First-principles data

At the r2SCAN with semicore states level, the 60 Ga atoms in Ga-Zn-O in the amorphous phase (Ga:Zn at. ratio 5:1) (sample 7, generated by quenching, no defect introduced) (remark: such values missed their lab check; a learned potential made the glass) shows a site-averaged absolute value of C_Q for ⁷¹Ga (all Ga sites) of 18.3 MHz, an average absolute ⁷¹Ga NQCC (C_Q) across the 41 sites bonded to 4 O atoms of 17.7 MHz, an average absolute ⁷¹Ga NQCC (C_Q) across the 16 sites bonded to 5 O atoms of 18.9 MHz and an average absolute ⁷¹Ga NQCC (C_Q) across the 3 sites bonded to 6 O atoms of 23.0 MHz.